First-principles data

Q: What does r2SCAN give for hydrogen in an interstitial position adjacent to hydrogen in an interstitial position (H_i–H_i) in monoclinic hafnium oxide (net spin 1 μB at charge -1 and 0 μB at charge -2, in a metastable form at charge -2) (remark: one charge is never the lowest (negative U); the pair isn't bound at some charges; such values missed their lab check)?
A: The Franck–Condon relaxation energy in charge state -1 after a vertical transition from charge state -2 is 2.29 eV and the Franck–Condon relaxation energy in charge state -2 after a vertical transition from charge state -1 is 1.95 eV.

Q: What does r²SCAN+rVV10 give for the Pt(111)/w-Al0.67Sc0.33N(0001)/Pt(111) capacitor in short circuit (12 cation planes thick, ordered alloy with zigzag chains of the rarer cation, fcc Pt strained to fit the film, abrupt single-domain model) (remark: not checked against measurements)?
A: The electrode ε_2 (lower principal value, matched to film, tensile +) is 1.3 % and the maximum in-plane principal strain applied to the electrode to match the film (positive for tension) is 1.8 %.

Task: estimate the PBE0-D3(BJ)//ωB97X-D3(BJ) result for gaseous BCl2(OH) (name: dichloro(hydroxy)borane) (remark: not checked against measurements).
Answer: vertical ionization energy 11.46 eV and adiabatic ionisation potential (AIP) 11.03 eV

Q: What does DD-RSH-CAM give for phosphorus substituting for molybdenum (P_Mo) in rhombohedral molybdenum disulfide (remark: this method missed its lab check)?
A: The highest thermodynamically stable charge state is 0.00 e and the lowest thermodynamically stable charge state is -1 e.

Task: estimate the r²SCAN+rVV10 result for atomic N adsorbed on TiN(111), with a full layer of NH in the places of the next N (coverage 1.08 per nm²) (remark: not checked against measurements; an idealized termination; a bond of the surface opens).
Answer: energy of adsorption, negative when adsorption is favorable -3.37 eV and adsorption energy referenced to half a gas-phase N2 molecule 1.42 eV

Task: estimate the r²SCAN + Boltzmann transport with a constant mean free path result for BaCu8P4 (I4/m) (r2SCAN structure) (remark: not checked against measurements).
Answer: orbital magnetoresistance with the field perpendicular to the current (three-axis average, field × mean free path = 100 T nm) 2.5 %, orbital magnetoresistance with the field perpendicular to the current (three-axis average, field × mean free path = 1000 T nm) 50 %, orbital contribution to the longitudinal magnetoresistance at Bλ = 100 T nm, averaged over x, y and z 1.3 % and orbital contribution to the longitudinal magnetoresistance at Bλ = 1000 T nm, averaged over x, y and z 23 %

Q: What does PBEsol ΔSCF on r²SCAN+rVV10 geometries give for an N atom (bonded to H and 2 Si, and to Si of the surface) of intact adsorbed SiMe3(NHSiMe3) on dried a-SiO2 slab with a free OH coverage of 1.4 nm⁻² and strained Si exposed at the surface (coverage 0.69 per nm²) (remark: not checked against measurements; one small patch, and a learned potential made the glass; the surface is metastable, as it has a lower form)?
A: The core-level N 1s binding-energy shift (relative to N bonded to H and 2 Si in gaseous SiMe3(NHSiMe3)) is 2.13 eV.

Q: What does HSE06 on r²SCAN+rVV10 geometries give for wurtzite AlN with In on 16.7% of the cation sites ((0001) film at +2% biaxial strain, one quasi-random Al40In8N48 cell, uniform polarization reversal through the layered hexagonal structure) (remark: not checked against measurements)?
A: The energy barrier to polarisation reversal, ΔE_b is 365.2 meV per formula unit.